Computed values

## Ti4V2O9 [P-3c1, No. 165]
DFT-HSE06 results
formation energy: -2.99 eV/atom

## HgTi2OTe2 [P4/mmm, No. 123]
DFT-r2SCAN results
formation energy: -1.37 eV/atom

## Cs2Rb3Sr2Ta2O8F3 [C2, No. 5]
DFT-r2SCAN results
formation energy: -2.92 eV/atom

## Y12O12(CN2)4TeSe [P2_1/m, No. 11]
DFT-r2SCAN results
formation energy: -2.62 eV/atom

## MnIn14GeTe8Se16 [Cm, No. 8]
r²SCAN+rVV10 results
formation energy: -0.55 eV/atom

## Mn2FeGa2Al [Pmm2, No. 25]
DFT-r2SCAN results
formation energy: -0.23 eV/atom

## Ti10Ge3Si3 [P-62m, No. 189]
DFT-r2SCAN results
formation energy: -0.77 eV/atom

## NaLi4CuAs2 [R-3m, No. 166]
DFT-r2SCAN results
formation energy: -0.63 eV/atom

## MnRh2Zn [Fm-3m, No. 225]
DFT-r2SCAN results
formation energy: -0.46 eV/atom

## BaCaSi [P6_3mc, No. 186]
r²SCAN+rVV10 results
formation energy: -0.44 eV/atom

## Na2CaTaAs3 [Pnma, No. 62]
DFT-r2SCAN results
formation energy: -0.71 eV/atom

## Bi2Sn2Te3 [R-3m, No. 166]
r²SCAN+rVV10 results
formation energy: -0.17 eV/atom

## Fe23B6 [Cmmm]
DFT-r2SCAN results
formation energy: -0.12 eV/atom

## Ag7Cu8Al16S32Br [Cmm2, No. 35]
DFT-r2SCAN results
formation energy: -0.87 eV/atom

## HgMnGe2Te2O12 [P-3]
r²SCAN+U results
formation energy: -1.47 eV/atom

## Ta4NbRe5 [Pm]
DFT-r2SCAN results
formation energy: -0.24 eV/atom